1. dissociation of an isolated CBr₂I₂ molecule into CBr₂I and I⁻ upon capture of a free electron: CCSD(T)//ωB97X-D3(BJ) (remark: not checked against measurements) thermochemical threshold at 0 K -1.32 eV
2. reaction CHFI(g) + e⁻ → CHI⁻(g) + F(g): CCSD(T)//ωB97X-D3(BJ) (remark: not checked against measurements) thermochemical threshold at 0 K 3.04 eV